Calculated properties

According to B3LYP-D4/C-PCM, the intermediate in the aqueous cleavage of the B-O bond of BF2-OSi(OH)3 (a cluster model of borosilicate glass) by H3PO4 (3 further explicit waters, etchant at 1 mol/L, associative path; at this point: adduct) has an interatomic distance r(B-O) for the bond to the departing group of 1.431 Å.